First-principles data

* NaNGeO (R3m): LDA (remark: doubtful: the gap is so narrow that the bands may be inverted) electron band mass 0.21 mₑ
* InF3 (R-3c): PBEsol compression modulus 19 GPa
* HfNbCN (P4/mmm): r2SCAN direction-averaged ρλ 7.505 10⁻¹⁶ Ω m², in-plane ρ_0 × λ (⊥ c) 7.633 10⁻¹⁶ Ω m², (ρλ)_c 7.262 10⁻¹⁶ Ω m², Poisson's ratio (Hill) 0.235, longitudinal wave velocity of the polycrystalline aggregate 7.095 km s⁻¹, shear sound speed (polycrystalline) 4.178 km s⁻¹
* K4HBr3 (Pm-3m): PBE electron band mass 0.83 mₑ